At the r2SCAN level, an O atom (bonded to 2 In and 2 Zn; 2.88 Å from the defect) at interstitial H (charge -1; as H on metal; nearest metals Zn at 1.6 Å, Ga at 2.0 Å, Zn at 2.2 Å, Zn at 2.8 Å and Ga at 2.9 Å) in InGaZnO4 (amorphous, quench rate = 3 K/ps) (remark: not checked against measurements; a learned potential made the glass; usually not the lowest form at this charge; without the cell's charged background, about 0.2 eV higher per unit of positive charge; with the core hole its sign may differ) shows a ΔE_B(O 1s, initial state) with respect to the pristine-film O average of -0.35 eV and an initial-state O 1s core-level binding energy shift relative to the same atom in the defect-free structure of -0.05 eV.